Calculated properties

[optB86b-vdW] PbFCl-type YSF: calculated band-gap energy = 1.3 eV